Simulation summary

[HISS] Sc8Sn2SeS5 (Immm, no. 71): calculated bandgap = 0.00 eV